{"formula": "Tl6UO6", "sg": "R-3", "xc": "r2SCAN", "elastic constant (C15) [GPa]": -2.0}
{"formula": "V3Ir2Ga3", "sg": "P-62m", "xc": "r2SCAN", "states at the Fermi level [per eV per atom]": 0.59}
{"formula": "C7H6O2S5", "sg": "P21", "xc": "HSE06", "theoretical least direct gap [eV]": 3.02, "theoretical band gap with spin-orbit coupling [eV]": 2.83}
{"formula": "potassium octafluororhenate(VI)", "sg": "Pnma", "xc": "r2SCAN", "field gradient Vzz (Re) [×10²¹ V/m²]": -19.1, "field gradient's asymmetry (Re)": 0.45, "quadrupole coupling size (Re) [MHz]": 895, "highest NQR line (Re) [MHz]": 259}
{"formula": "Li3CuO3", "sg": "P42/mnm", "xc": "r2SCAN", "r2SCAN gap without the coupling [eV]": 1.59, "experiment": "Li3CuO3 (phase not stated): band gap = 0.88 eV (298 K, n-type)"}
{"formula": "Ir2Sn3", "sg": "C2/c", "xc": "r2SCAN", "mean Bader charge (Ir) [e]": -1.11, "mean Bader charge (Sn) [e]": 0.74}
{"formula": "KCrP2SeS6", "sg": "C2", "xc": "r²SCAN+rVV10 shifted to the HSE06 gap", "refractive index at long wavelengths": 2.32, "electronic permittivity": 5.40, "refractive index at 589 nm": 2.46, "birefringence at long wavelengths": 0.218, "birefringence at 589 nm": 0.286, "Abbe number": 12}
{"formula": "Cu2ZrTe3", "sg": "P21/m", "xc": "r²SCAN+rVV10", "states at the Fermi level [per eV per atom]": 0.045}
{"formula": "BaHI3O9", "sg": "P21/c", "xc": "r2SCAN", "mean Bader basin volume (Ba) [Å³]": 23.8, "mean Bader basin volume (H) [Å³]": 2.1, "mean Bader basin volume (I) [Å³]": 16.4, "mean Bader basin volume (O) [Å³]": 15.6}
{"formula": "K3Cu3Nb2S8", "sg": "C2/c", "xc": "r²SCAN+rVV10", "mean Bader basin volume (K) [Å³]": 22.0, "mean Bader basin volume (Cu) [Å³]": 13.8, "mean Bader basin volume (Nb) [Å³]": 13.7, "mean Bader basin volume (S) [Å³]": 31.6}
{"formula": "AuInGa", "sg": "P4/nmm", "xc": "r2SCAN", "unscreened plasma energy of free electrons [eV]": 7.21, "least unscreened plasma energy over polarisations [eV]": 7.09, "lowest plasmon [eV]": 10.97, "plasmonic quality −ε1/ε2 at 633 nm": 0.16, "sunlight absorbed by an opaque piece [%]": 25, "daylight through a 10 nm film [%]": 12}
{"formula": "LaPd4Si2", "sg": "P42/mnm", "xc": "r2SCAN", "shear modulus [GPa]": 50.1, "Young's modulus [GPa]": 135, "Poisson ratio": 0.35, "density [g/cm³]": 8.65, "hydrostatic bulk modulus [GPa]": 145, "universal anisotropy index": 0.69}